At the r²SCAN level, Ti4N2PAs (P-6m2) shows a formation energy of -1.51 eV atom⁻¹. According to rVV10, Al₆GaSb₃As₄ (R3m) has a formation energy of -0.31 eV atom⁻¹. According to vdW-DF, Pb₃Hg₂S₃Te₂ (R3m) (remark: doubtful: it includes the strain energy of another functional's geometry) has a formation energy of -0.39 eV atom⁻¹. According to MS2, SrPdP (I41md) has a formation energy of -0.93 eV atom⁻¹.